r²SCAN run on orthorhombic AlPd4Zn (No. 62) finished: formation energy from the elements = -0.62 eV/atom
r²SCAN run on orthorhombic NbTi6Zn5 (No. 65) finished: formation energy from the elements = -0.19 eV/atom
r²SCAN run on trigonal Fe5Hf3Mn3Ta (No. 156) finished: formation energy from the elements = -0.14 eV/atom
r²SCAN run on hexagonal GePtSc (No. 186) finished: formation energy from the elements = -1.11 eV/atom
r²SCAN run on tetragonal CuNbSc (No. 129) finished: formation energy from the elements = -0.06 eV/atom
r2SCAN+U run on cubic AcO6Ra2U (No. 225) finished: formation energy from the elements = -3.38 eV/atom
r²SCAN run on hexagonal Al3Au2PtZr3 (No. 189) finished: formation energy from the elements = -0.89 eV/atom
r²SCAN run on tetragonal ErMn12 (No. 119) finished: formation energy from the elements = -0.03 eV/atom
r²SCAN run on monoclinic CaMg3Zn (No. 11) finished: formation energy from the elements = -0.12 eV/atom
r2SCAN+U run on rhombohedral F6HgNi (No. 148) finished: formation energy from the elements = -1.61 eV/atom
r²SCAN run on Li4PbPdO6 (C2) finished: formation energy from the elements = -1.52 eV/atom
r²SCAN run on HfSb2 (P4/nmm) finished: formation energy from the elements = -0.40 eV/atom